crystal & space group & system & functional & result \\
\hline
YAlN2 & R3m & - & SevenNet-0 (machine-learned potential) & mean atomic volume 14.8 Å³/atom \\
Au3Pt5 & I4/mmm & - & RPBE & average DOS within approximately ±0.4 eV of the Fermi level 0.911 states/eV per atom \\
ordered GaSe0.5S0.5 & C2/m & atomically thin sheet, 2 layers thick & LDA & cleavage energy Ecl 0.21 J/m2 \\
(100) orthorhombic ZnCl2 surface & - & 12.8-Å-thick slab & PBEsol & calculated Eg^dir 3.172 eV \\
BiSbSeTe2 & R3m & sheet, 2 layers & PBE+D3 & calculated Eg^dir 0.479 eV \\
K3GaP2 & C2/c & (110) surface, 7.3 Å film & PBE & ionisation energy 3.50 eV \\
ZrOTe & P213 & - & r2SCAN & mean atomic volume 18.7 Å³/atom \\
AlAg & P-6m2 & - & r2SCAN & average DOS within approximately ±0.2 eV of the Fermi level 0.232 states/eV per atom; ⟨vF⟩ 10.40 10⁵ m/s \\